Calculated properties

Within CCSD(T) with measured sublimation enthalpies, the reaction 1/3 [CuI]3(g) + SiH(CH3)3(g) → Cu(s) + SiI(CH3)3(g) + 1/2 H2(g) is found to have a ΔH_rxn(298 K) of -0.41 eV.
Sr_{Hf} in ferroelectric orthorhombic hafnium(IV) oxide (charge -1, spin 1/2, about C1 symmetry, nucleus: Sr with 8 O at 2.32 to 3.04 Å, part of the defect, 2.33 Å from the atom with the most spin) was studied in r2SCAN on HSE06 geometries (remark: this charge is never the stable one; the electron may be partly the host's own; the isotropic part lacks core polarization), where its strontium-87 Fermi-contact hyperfine coupling equals -23.8 MHz and its b(⁸⁷Sr) (hyperfine convention A∥ = a + 2b) equals -7.18 MHz.
The reaction Si-H* + Si2Cl6 → Si-Si(SiCl3)Cl2* + HCl (ligand exchange on a hydrogen-ended surface; SiCl3 = trichlorosilyl) on hydrogen-terminated (100) surface of Si₀.₅Ge₀.₅ (2×1 reconstruction, one H per dimer atom) (surface supercell of 1.22 nm²) was studied in RPBE//r2SCAN+rVV10 (remark: not checked against measurements; one random arrangement of the alloy), where its adsorption energy prior to reaction, negative for binding equals 0.58 eV, its net reaction energy including product desorption, from separated reactants to separated products equals 1.08 eV, its reaction energy ΔE, separated reactants → separated products, at the most favorable site found equals 0.97 eV, its energy change from separated reactants to products still adsorbed on the surface equals 1.69 eV and its product desorption energy equals -0.61 eV.
Bi on Si's site at the perfect 60° dislocation in Si [Fd-3m] (Burgers vector 1/2⟨110⟩, line along ⟨110⟩, glide plane (111), core structure: glide set, with a 5/7 ring and its core atoms paired along the line, one defect per 15.4 Å of line) was studied in HSE06 on r2SCAN geometries (remark: the same calculation in r2SCAN missed its lab check), where its binding energy to the dislocation in charge state +1 (positive = attractive) equals 0.76 eV.